Calculated properties

AlN (space group P63mc), recoiling N atom, wurtzite structure, bonded to 4 Al, 192-atom cell at 0 K, kicked about 3° off [10-10], 59° from pointing at a bonded neighbour, on a line that passes 0.5 Å from the Al atom 3.6 Å ahead, one trajectory after a recoil of 15.7 eV
functional: RPBE on r2SCAN geometries
remark: not checked against measurements
total formation energy of the relaxed residual defects: 9.01 eV

hafnium oxide, oxygen recoil atom, monoclinic baddeleyite structure, axes a < b < c, β = 99°, bonded to 4 Hf, 192-atom cell at 0 K, kicked about 3° off the line of one of its bonds, towards that neighbour, 3° from pointing at a bonded neighbour, 53° from the c axis, on a line that passes 0.1 Å from the Hf atom 2.1 Å ahead, one trajectory after a recoil of 35.7 eV
functional: r²SCAN
remark: not checked against measurements
total formation energy of the relaxed residual defects: 4.92 eV

SiC (space group F-43m), recoiling C atom, bonded to 4 Si, 184-atom cell at 0 K, kicked along [0.32 -0.48 1], 26° from pointing at a bonded neighbour, on a line that passes 0.8 Å from the Si atom 1.7 Å ahead, one trajectory after a recoil of 39.1 eV
functional: PBEsol on r2SCAN geometries
remark: not checked against measurements
total formation energy of the relaxed residual defects: 10.51 eV

magnesium oxide (space group Fm-3m), oxygen recoil atom, 184-atom simulation box at 0 K, one trajectory at recoil energy 42.8 eV, 6 bonded Mg neighbours, knock-on along [0.2 -0.44 1] at 26° to the direction towards one of them, Mg atom 4.6 Å forward along the recoil axis and 0.8 Å off it
functional: r²SCAN
remark: not checked against measurements
total formation energy of the relaxed residual defects: 10.04 eV

silicon nitride, nitrogen recoil atom, β-Si3N4, PKA on a threefold axis and bonded to 3 Si, 182-atom supercell, 0 K, recoil direction ~3° from [-1010], 50° from the direction to a bonded neighbor, impact parameter 1.3 Å with the Si atom 1.1 Å ahead, single trajectory, recoil energy 14.3 eV
functional: PBEsol on r2SCAN geometries
remark: not checked against measurements
total formation energy of the relaxed residual defects: 5.69 eV

Al2O3, recoiling O atom, corundum structure, bonded to 4 Al, 190-atom cell at 0 K, kicked along [1 -0.64 -0.36 -0.5], 54° from pointing at a bonded neighbour, on a line that passes 0.7 Å from the O atom 2.6 Å ahead, one trajectory after a recoil of 32.6 eV
functional: PBEsol on r2SCAN geometries
remark: not checked against measurements
total formation energy of the relaxed residual defects: 10.60 eV

disilicon dinitride oxide, oxygen recoil atom, single 20.6 eV recoil event, 200-atom sinoite supercell with a > b > c at 0 K, struck atom 2-fold coordinated by Si, momentum directed away from a bond partner and tilted approx. 3° from that bond, at 29° to the direction of a bonded atom and 99° to the c axis, initial line of flight passing 0.5 Å from the N atom 2.7 Å ahead
functional: HSE06 on r2SCAN geometries
remark: not checked against measurements
total formation energy of the relaxed residual defects: 8.52 eV

Ge (space group Fd-3m), recoiling Ge atom, bonded to 4 Ge, 144-atom cell at 0 K, kicked about 3° off [100], 52° from pointing at a bonded neighbour, on a line that passes 1.9 Å from the Ge atom 1.5 Å ahead, one trajectory after a recoil of 17.2 eV
functional: r²SCAN
remark: not checked against measurements
total formation energy of the relaxed residual defects: 6.23 eV

SiGe (space group F-43m), germanium recoil atom, PKA bonded to 4 Si, 144-atom supercell, 0 K, recoil along [-0.08 -1 -0.75], 33° from the direction to a bonded neighbor, impact parameter 0.6 Å relative to the Ge atom 3.9 Å ahead
functional: r2SCAN molecular dynamics
remark: not checked against measurements; the atoms were still rearranging at a trajectory's end
stored defect energy after relaxation (51.4 eV PKA): 8.63 eV

silica, oxygen recoil atom, low-quartz structure, struck atom bound to 2 Si, 0 K box of 180 atoms, launched with 18.8 eV of kinetic energy away from one neighbour ca. 3° off their bond line, 43° off a direct hit on a bonded atom and 109° off the c axis, Si lying 1.2 Å ahead at a lateral offset of 1.1 Å, one simulation
functional: PBEsol on r2SCAN geometries
remark: not checked against measurements
total formation energy of the relaxed residual defects: 7.87 eV

gallium arsenide (space group F-43m), arsenic recoil atom, 144-atom simulation box at 0 K, one trajectory at recoil energy 14.3 eV, 4 bonded Ga neighbours, knock-on along [1 0.08 0.09] at 55° to the direction towards one of them, Ga atom 4.5 Å forward along the recoil axis and 1.5 Å off it
functional: HSE06 on r2SCAN geometries
remark: not checked against measurements
total formation energy of the relaxed residual defects: 7.29 eV

molybdenum disulfide, sulfur recoil atom, 2H structure, 3-fold Mo coordination, 150 atoms per simulation cell, 0 K, r2SCAN+rVV10 lattice, initial velocity ≈3° from [000-1] and 128° from one of the atom's outgoing bond vectors, along a line missing the Mo 4.7 Å ahead by 0.2 Å
functional: r2SCAN molecular dynamics
remark: not checked against measurements
stored defect energy after relaxation (8.29 eV PKA): 6.01 eV
stored defect energy after relaxation (9.95 eV PKA): 6.01 eV